| crystal | symmetry | method | result |
|---|---|---|---|
| Zn₁₇Al₂ | R-3m, rhombohedral | r²SCAN | volume per atom 15.5 Å³/atom |
| Ba2Pd4SnBi3 | P-4m2 | r²SCAN+rVV10 | ωp 4.13 eV; rms band velocity at the Fermi level 5.73 ×10⁵ m/s; bulk resistivity × electron mean free path 17.1 ×10⁻¹⁶ Ω m²; minimum unscreened plasma frequency 2.41 eV; maximum plasma energy ħω_p 4.77 eV; resistivity scaling figure of merit ρλ for the best axis 13.2 ×10⁻¹⁶ Ω m² |
| TiNbO4 | C2/m | HSE06 | largest unsigned sphere-projected magnetic moment among titanium sites 0.64 μB |
| V₃GaC₂ | P6₃/mmc, hexagonal | r²SCAN | real dielectric function ε1(633 nm) 2.6; dielectric loss factor ε″ at 633 nm wavelength 18 |
| GdCu₄Au | F-43m, cubic | r²SCAN | ΔEf -0.31 eV per atom |
| AgPSe₃F₆ | C2/m, monoclinic | r²SCAN+rVV10 | P–F nearest-neighbor distance 1.60 Å; nearest-neighbour spacing d(Se–Se) 2.35 Å; Ag–Se nearest-neighbor distance 2.61 Å |
| FeSn₂ | C2/m, monoclinic | r²SCAN | total magnetic moment per atom 0.77 Bohr magnetons per atom |
| Ba2HfTe2S2 | I4/mmm | r²SCAN+rVV10 | EFG tensor eigenvalue Vzz for Ba 1.70 ×10²¹ V/m²; ηQ(Ba) 0.00; magnitude of CQ(Ba) 9.71 MHz; highest nuclear quadrupole resonance frequency of barium 4.85 MHz; EFG tensor eigenvalue Vzz for Hf 8.76 ×10²¹ V/m²; ηQ(Hf) 0.00 |